Al3FeZr (Pnma, No. 62) by r2SCAN → magnetization M 0.0 μB/atom
Sb2S3 (C2/m) by r2SCAN+rVV10 shifted to the HSE06 gap → n(589 nm) nearly ⊥ bc 3.25, n(589 nm) at 3° from c 3.74, n (E ∥ b, λ = 589 nm) 3.81 [expt.: Sb2S3 (amorphous): refractive index = 3.148 (at 633 nm, ellipsometry)]
Ba3Te2O9 (P63/mmc, No. 194) by r2SCAN → elastic stiffness constant C11 145 GPa, elastic stiffness constant C12 59.7 GPa, elastic stiffness constant C13 38.3 GPa, elastic stiffness constant C33 125 GPa, elastic stiffness constant C44 25.6 GPa
Tl2IrBr2Cl4 (C2/m) by HSE06 → calculated band-gap energy 0.4 eV